With r²SCAN+rVV10, we obtain for In2UI4Cl2 (C2/m) a net moment of 0.22 μB per atom.
With r²SCAN+U, we obtain for alpha-nickel(II) molybdate a net moment of 0.33 μB per atom.
With r²SCAN+U, we obtain for Y2VO5 (C2/c) a net moment of 0.12 μB per atom.
With r²SCAN+U, we obtain for Gd2 Ni2 O5 (#123) a net moment of 0.00 μB per atom.
With r²SCAN, we obtain for pyrite iridium dioxide a net moment of 0.21 μB per atom.
With r²SCAN, we obtain for strontium copper borate (#121) a net moment of 0.00 μB per atom.
With r²SCAN, we obtain for Te4 Ti5 (#87) a net moment of 0.00 μB per atom.
With r²SCAN+U, we obtain for mullite-type Bi2Fe4O9 a net moment of 0.00 μB per atom.
Calculations on Ag3 Br8 In1 (#12) with r²SCAN+rVV10 yield a net moment of 0.00 μB per atom.
Calculations on half-Heusler YbPtBi with r²SCAN+rVV10 yield a net moment of 0.00 μB per atom.
Calculations on Cr1 Sb1 Te4 (#12) with r²SCAN+rVV10 yield a net moment of 0.00 μB per atom.
With r²SCAN+rVV10, we obtain for europium(III) oxyiodide (#129) a net moment of 2.00 μB per atom.